First-principles data

Compound, Space group, Case, Theory, Surface formation energy [J m-2]
(100)-oriented tetragonal Ti2CuH2 surface, "I4/mmm, #139", 7.8 Å film, DFT-r2SCAN, 1.93
(010)-oriented orthorhombic ZrPt6Zn5 surface, "Cmmm, #65", 6.0 Å film, DFT-PBEsol, 1.82